Calculated properties

| crystal | space group | case | method | remark | γ_surf [J m⁻²] | observed |
|---|---|---|---|---|---|---|
| Ti2VSi2Ge | Cmmm | (010) surface, 12.8 Å film | PBEsol | - | 1.27 | - |
| BaBF5 (100) | Pmn21 | 7.4 Å slab | r²SCAN+SOC | doubtful: it includes the strain energy of another functional's geometry | 0.44 | - |
| Fe5Co2Pt2Ni (110) | P4mm | 5.7 Å slab | HSE06 | doubtful: it includes the strain energy of another functional's geometry | 2.17 | - |
| Cd4HgTe5 | Cm | (010) surface, 4.6 Å film | HSE06 | - | 0.17 | - |
| Cr2MoVN4 | P-6m2 | (11-20) surface, 6.9 Å film | PBEsol | doubtful | 2.80 | - |
| MgCu2SiS2Se2 (110) | Fmm2 | 13.8 Å slab | PET-OMat-S (machine-learned potential) | - | 0.58 | - |
| zinc-blende indium phosphide (110) | F-43m | 10.4 Å slab | WC | doubtful: it includes the strain energy of another functional's geometry | 0.72 | surface energy 0.86 J/m² ((110) face, fracture surface energy) |
| Pd6CuAl2 (100) | Fmmm | 4.0 Å slab | r2SCAN | - | 1.66 | - |